DFT results

Q: What does HSE06 ΔSCF on r2SCAN+rVV10 geometries give for an F atom (bonded to 3 Hf of the surface) of reacted NF3 (split into FN (on O) and 2 × F (on Hf)) on surface-hydroxylated m-HfO2(-111) (2.3 OH_t and 2.3 OH_br per nm²) (coverage 0.76 per nm²) (remark: its lab check passed, but had no case like this; other products may be lower)?
A: The core-level F 1s binding energy (from the vacuum level of the adsorbate-free surface, calibrated to one measured line) is 690.60 eV.

Q: What does harmonic transition-state theory on optB88-vdW//rev-vdW-DF2 give for the RuF dissociation step (RuF(a) → Ru(a) + F(a)) on Ru(0001) with an existing iodine adlayer of 5.9 atoms/nm² (1.02 nm² cell) (remark: the same calculation in rev-vdW-DF2 missed its lab check on clean surfaces' barriers; the barrier may be too high, as the path starts above the reactants' lowest state)?
A: The log10 of the forward rate constant in s⁻¹ (200 °C) is 7.7, the log10 of the forward rate constant in s⁻¹ (300 °C) is 8.6, the log10 of the forward rate constant in s⁻¹ (400 °C) is 9.3 and the log10 of the backward rate constant in s⁻¹ (300 °C, per site at unit coverages) is 8.2.

Q: What does DD-PBE0 give for N_O in amorphous Ga-Zn oxide (Ga:Zn = 2:1) (at an O site originally bonded to Ga at 1.84 Å, Ga at 1.86 Å, Ga at 1.87 Å) (remark: a learned potential made the glass; not checked against measurements, and a related check on crystals missed; one site in one model)?
A: The reaction energy of filling the O vacancy (negative if favourable) (from ½N2, charge 0 when empty and -1 when filled, Fermi level at the conduction band minimum) is -2.10 eV and the reaction energy of filling the O vacancy (negative if favourable) (from ½N2, charge +2 when empty and -1 when filled, Fermi level at the conduction band minimum) is -4.95 eV.

Q: What does PBEsol + Landauer transport give for the MnP-type NiSi(010) / 7 H atoms per nm² / MnP-type NiSi(010) junction (listed from the bottom up, close-packed rows parallel) (remark: the same calculation in r2SCAN missed its lab check on sharp joins of pure metals; an idealized interface; a lower structure may exist)?
A: The specific resistance is 0.383 fΩ m², the mean electron reflection probability is 18.0 % and the Landauer conductance per area is 0.4701 ×10¹⁵ S/m².

Q: What does r2SCAN ΔSCF on r2SCAN+rVV10 geometries give for a surface O atom (bonded to H and 2 Al, and to O of the adsorbate; donating 2 H bonds to O; level with the adsorbate-free surface's top heavy atom) beside adsorbed atomic O on hydroxylated alpha-phase Al2O3 (0001) with 15.3 × 10¹⁴ bridging OH groups per cm² (coverage 0.73 per nm²)?
A: The core-level O 1s binding energy (from the vacuum level of the adsorbate-free surface, calibrated to one measured line) is 538.03 eV, the core-level O 1s binding-energy shift (relative to the substrate's own line) is 3.79 eV, the initial-state part of the O 1s shift (relative to the substrate's own line) is 3.42 eV and the final-state (screening) part of the O 1s shift (relative to the substrate's own line) is 0.37 eV.

Q: What does r2SCAN give for an O atom (bonded to 1 In, 1 Ga and 1 Zn; 2.68 Å from the defect) at an O vacancy holding two H (charge 0; as two H on metals; the missing O was bonded to 2 Ga and 1 Zn; nearest metals Zn at 1.8 Å, Ga at 2.0 Å, Ga at 2.2 Å, In at 3.6 Å and Zn at 3.7 Å) in a-InGaZnO4 model prepared by cooling at 270 K/ps (remark: not checked against measurements; a learned potential made the glass; includes a lasting rearrangement of the glass; with the core hole its sign may differ)?
A: The initial-state O 1s binding-energy shift (relative to its element's mean in the defect-free film) is -0.24 eV and the initial-state O 1s binding-energy shift (relative to the same atom without the defect) is -0.60 eV.

Task: estimate the transition-state theory on HSE06-D3(BJ)//r2SCAN+rVV10 result for MoO2Br2 adsorbed on Cu2O(100) with a bridging OH density of 5.6 nm⁻², as a model of the native oxide on Cu (1.43 nm² cell) (remark: not checked against measurements; an electron probably moves on adsorption).
Answer: Arrhenius activation energy of molecular desorption (250 °C) 1.28 eV, log10 of the rate constant of molecular desorption in s⁻¹ (150 °C) 2.5, log10 of the rate constant of molecular desorption in s⁻¹ (250 °C) 5.4, log10 of the rate constant of molecular desorption in s⁻¹ (350 °C) 7.4 and log10 of the rate constant of molecular desorption in s⁻¹ (450 °C) 8.7

Q: What does PBEsol ΔSCF on r2SCAN+rVV10 geometries give for a C atom (bonded to H, 2 C and Mn; C-C 1.41 to 1.43 Å, C-Mn 2.14 Å; one of 2 alike) of gaseous tricarbonyl(methylcyclopentadienyl)manganese (Mn(MeCp)(CO)3) (isolated molecule) (remark: its lab check passed, but lacked some of these elements)?
A: The core-level C 1s binding energy (from the vacuum level, calibrated to one measured line) is 291.11 eV and the core-level C 1s binding-energy shift (relative to C bonded to 4 H in gaseous CH4) is 0.27 eV.

Task: estimate the r2SCAN+rVV10 result for an m-ZrO2 (111) slab in vacuum (P21/c, 5 cation layers) (with 4 H2O taken up on each face per 49 Å² cell) (remark: not checked against measurements).
Answer: energy relative to the bulk monoclinic (P21/c) phase and free H2O at 0 K -50.5 meV per cation

Task: estimate the B3LYP-D4/C-PCM result for the second intermediate in the aqueous cleavage of the Ge-H bond of Ge(SiH3)(OH)2-H (a cluster model of SiGe) by F⁻ (3 further explicit waters, etchant at 1 mol/L, associative path; at this point: with the bond broken and a new group on the center).
Answer: Ge-H distance (bond to the leaving group) 3.517 Å, Ge-F distance (new bond) 1.824 Å and angle between the new bond and the bond to the leaving group 86 degrees

Task: estimate the r2SCAN + SOC result for La3Tl5 (space group Cmcm) (r2SCAN structure, axes b < a < c).
Answer: ballistic conductance per area (across the (001) plane) 0.178 ×10¹⁵ S/m², ballistic conductance per area (across the (100) plane) 0.198 ×10¹⁵ S/m², ballistic conductance per area (across the (010) plane) 0.183 ×10¹⁵ S/m², ballistic conductance per area (across the (110) plane) 0.193 ×10¹⁵ S/m², ballistic conductance per area (across the (101) plane) 0.189 ×10¹⁵ S/m² and ballistic conductance per area (across the (011) plane) 0.196 ×10¹⁵ S/m²

Task: estimate the RPBE//rev-vdW-DF2 result for the reaction Ir(acac)(CO)2(g) + 3 (CH3)2NNH2(g) → Ir(s) + 3 CH3NCH2(g) + 3 HCN(g) + 4 CO(g) + 13/2 H2(g) (acac: acetylacetonate) (remark: this method missed its lab check, putting depositions too far uphill).
Answer: electronic reaction energy 8.32 eV, reaction free energy with each gas at 1 bar (200 °C) -2.30 eV, reaction free energy with each gas at 1 bar (300 °C) -4.09 eV and reaction free energy with each gas at 1 bar (400 °C) -5.90 eV

Task: estimate the r2SCAN-D4//ωB97X-D3(BJ) result for the gas-phase dissociative electron attachment e⁻ + CMe2 → CMe + CH3⁻ (remark: not checked against measurements; a ground state's spin is unsure).
Answer: thermochemical threshold energy at 0 K 3.42 eV

Task: estimate the PBE0-D3(BJ)//ωB97X-D3(BJ) result for the gas-phase dissociative ionization e⁻ + Ru(Me-amd)2(CO)2 → Ru(Me-amd)(CO)2 + Me-amd⁺ (rearranged) + 2 e⁻ (Me-amd: N,N'-dimethylacetamidinato) (remark: not checked against measurements).
Answer: thermochemical threshold energy at 0 K 11.16 eV

Q: What does PBEsol give for site-exchange disorder in iridium monosilicide (space group Pnma) (long-range order parameter 0.76, where 1 is ordered and 0 random) (remark: part may come from the host's own distortion; the lattice partly rebuilt itself on relaxing; a cell changed shape, which a film might not allow)?
A: The root-mean-square displacement of the atoms from their lattice sites is 0.47 Å and the largest principal strain against the perfect crystal at equal volume (in any cell, uncertain by up to 2 points) is 10.1 %.

Q: What does a mean-field microkinetic model on RPBE//rev-vdW-DF2 (worse than guessing on published processes) give for thermal ALD of RuAl on Al-terminated RuAl(100) from Ru(acac)2(CO)2, then AlH3(N(CH3)3) (doses: 10 Pa for 2 s then 100 Pa for 10 s, with 5 s purges, acac: acetylacetonate) (remark: this model missed its lab check; the model has no sink for the precursor's carbon, so any that stays limits growth; some by-products' volatility is assumed; no growth of RuAl, with solid C favoured; that may be false, as this functional puts deposition too far uphill; not yet steady)?
A: The net Al growth per cycle (100 °C) is 0.00 atoms/nm² and the net Ru growth per cycle (100 °C) is 0.00 atoms/nm².

Q: What does HSE06 on r2SCAN geometries give for cleavage along a (111) plane decorated with F interstitials in silicon (space group Fd-3m) (1.95 F per nm² or 1 per 4 primitive cells of the plane, neutral cell, cut between atomic planes 2.36 Å apart) (remark: not checked against measurements; may depend on the slab's thickness; less certain, as the guest may lift the face's reconstruction)?
A: The change in the relaxed work of separation per F atom (its segregation energy from the crystal to the new surface, negative if it embrittles) is -3.16 eV, the relative change in the relaxed work of separation (from the pure crystal's) is -32.3 % and the relaxed work of separation (both faces together) is 2.07 J/m².

Task: estimate the LAK with a full core hole on r2SCAN geometries result for an O atom (neighbours Ga at 1.81 Å (which has 4 O), Ga at 1.92 Å (5 O), In at 2.19 Å (6 O); 1.67 Å from the defect) at an O vacancy (charge +2; the missing O was bonded to 3 Ga; nearest metals Ga at 2.0 Å, Ga at 2.1 Å, Ga at 2.2 Å, Zn at 2.7 Å and Zn at 3.1 Å) in amorphous In-Ga-Zn oxide (In:Ga:Zn = 1:2:1) (1 eV broadening, energy scale calibrated to ZnO's measured peak) (remark: such values missed their lab check; a learned potential made the glass).
Answer: onset of the O K-edge absorption (where the cross-section reaches 0.25 Mb) 532.32 eV, centroid of the O K-edge absorption (over 528 to 548 eV) 538.55 eV, peak energy of the O K-edge absorption (1st of 3 peaks) 534.0 eV, peak energy of the O K-edge absorption (2nd of 3 peaks) 540.4 eV and peak energy of the O K-edge absorption (3rd of 3 peaks) 542.9 eV

Q: What does RPBE//rev-vdW-DF2 give for Si(CH3)(OC(CH3)(CHC(CH3)(O))) adsorbed on Mo(110) (remark: the same calculation in rev-vdW-DF2 missed its lab check)?
A: The formation energy (against CH4(g), SiH4(g), H2O(g) and H2(g)) is 4.86 eV.

Q: What does PBE0-D3(BJ) on r2SCAN+rVV10 geometries give for the reaction Si-O + HF → Si-F + H-O of one molecule with one Si-O bond in carbon-bridged OSG (SiCOH) with bridging CH2:O = 1:3 (model Si32C16O48H32) (at one 1.63 Å bond picked as typical, with the attacked Si bonded to 4 O, and the leaving O to 2 Si at an angle of 144° to the bond) (remark: the same calculation in r2SCAN+rVV10 missed its lab check on reaction energies; the glass is a bond-switching model)?
A: The reaction energy (from the free gas and the empty glass, negative if favourable) is 0.68 eV.

Task: estimate the PBEsol on r2SCAN+rVV10 geometries result for perovskite SrTiO3 with 3 Ba for Sr in 4 formula units (lowest arrangement found, (110) film at -2% biaxial strain, space group Pmm2, pseudocubic axes a ≤ b) (remark: this method missed its lab check; for one orientation of the dopants).
Answer: optical permittivity along a 6.04, optical permittivity along b 6.04 and optical permittivity along c 6.40

Task: estimate the PBEsol (partly with r2SCAN force constants) + T-matrix and Boltzmann transport result for Zr on Ga's site in zinc-blende GaAs (space group F-43m) (charge +1, no free-carrier scattering) (remark: the same calculation in r2SCAN missed its lab check on dopants that give free carriers; the defect's scattering is probably a little low; from a small supercell, whose images affect the defect strongly).
Answer: threshold defect concentration (lowering the lattice thermal conductivity at 300 K by 10%) 5.9e+18 cm⁻³ and threshold defect concentration (lowering the lattice thermal conductivity at 300 K by 50%) 1.2e+20 cm⁻³

Task: estimate the r2SCAN+rVV10 result for the reaction Si-OH + HCl → Si-Cl + H2O of one molecule with one Si-OH bond in amorphous SiO2 with one OH group per six Si atoms (Si36O75H6 model) (at one 1.61 Å bond picked for a low transition state, with the attacked Si bonded to 4 O, and the leaving O to 1 H and 1 Si at an angle of 125° to the bond) (remark: the glass is a bond-switching model; the highest of 2 saddles).
Answer: zero-point correction to the transition-state energy (relative to the free gas and the empty glass) 0.12 eV

Q: What does r2SCAN+rVV10 give for wurtzite GaN co-doped with Mg (16.7% of cation sites) and Si (16.7% of cation sites) ((0001) film at +2% biaxial strain, one quasi-random Ga32Mg8Si8N48 cell)?
A: The effective coordination number of N is 3.6 and the mean bond length of N is 1.921 Å.

Q: What does rev-vdW-DF2//r2SCAN+rVV10 give for the reaction CoCp(CO)2 → CoC7H5O2* (in which the surface's Si-N bond parts; CoCp(CO)2 = dicarbonyl(cyclopentadienyl)cobalt) on amorphous Si3N4 with 4.3 NH2 and 4.3 NH per nm² (1.16 nm² cell) (remark: not checked against measurements; its edge-sharing tetrahedra may be unusually reactive; one patch of a glass that a learned potential made; the slab has a lower form)?
A: The reaction energy (from the separated reactants to the adsorbed products, with the surface annealed) is -0.64 eV.

Task: estimate the HSE06 result for interstitial Pt in alpha-quartz SiO2 (space group P3221) (charge -1, spin 1/2, about C1 symmetry) (remark: this charge is never the stable one).
Answer: net spin on all the O atoms 0.38 electrons, net spin on all the Pt atoms 0.54 electrons and net spin on all the Si atoms 0.07 electrons

Task: estimate the r2SCAN ΔSCF on r2SCAN+rVV10 geometries result for a surface Ga atom (bonded to 4 O; 3.4 Å below the surface's top heavy atom; one of 4 alike) of hydroxylated β-Ga2O3(010) (5.8 terminal OH/nm², 5.8 bridging OH/nm²) (remark: its lab check passed, but had no case like this; its calibration, in a metal, may not carry over).
Answer: core-level Ga 2p3/2 binding energy (from the vacuum level, calibrated to one measured line) 1122.70 eV

Task: estimate the rev-vdW-DF2 result for Rh2Si(110) (space group Pnma) (outer planes as cut: Si/Rh/Rh/Rh at depths of 0.0/0.2/0.6/0.8 Å, axes: 5.5 × 3.9 × 7.4 Å) (remark: not checked against measurements).
Answer: surface energy 2.34 J/m2

Q: What does RPBE//rev-vdW-DF2 give for *SiHI → *SiI + *H on t-MoSi2(112) (tetragonal phase, Si-terminated) (remark: the surface itself rearranges)?
A: The activation barrier from the adsorbed reactant is 0.59 eV.

Task: estimate the RPBE//rev-vdW-DF2 result for the Langmuir–Hinshelwood step NiCl2* + H* → NiCl* + HCl* on the Ni-terminated (100) face of δ-Ni2Si (lattice parameters b < a < c) (remark: this method puts whole depositions too far uphill).
Answer: reaction energy (each species adsorbed separately) 0.83 eV

Q: What does HSE06 on r2SCAN geometries give for a Zn atom (bonded to 4 O; 3.80 Å from the defect) at interstitial H (charge +1; as a hydroxyl; nearest metals In at 2.4 Å, Zn at 2.5 Å, In at 2.6 Å, Zn at 2.9 Å and In at 3.2 Å) in a-In-Zn-O (cation ratio In:Zn = 5:1) (remark: such values missed their lab check; a learned potential made the glass)?
A: The quadrupole coupling C_Q of ⁶⁷Zn is 21.1 MHz.

Task: estimate the r2SCAN result for Na incorporated on the Al sublattice in w-aluminum nitride (in its lowest form at each charge) (remark: not checked against measurements).
Answer: lowest principal value of the elastic dipole (positive if it expands the crystal) (charge 0) 11.8 eV, middle principal value of the elastic dipole (positive if it expands the crystal) (charge 0) 12.5 eV and highest principal value of the elastic dipole (positive if it expands the crystal) (charge 0) 12.9 eV